DFT results

- cubic Y2O3 (Ia-3), Si on Y's site next to interstitial O, charge +1, C1 symmetry, local vibrational mode: the 3rd highest of 5: RPBE at r2SCAN's lattice (remark: its lab check passed, but had no case like this) harmonic wavenumber 835 cm-1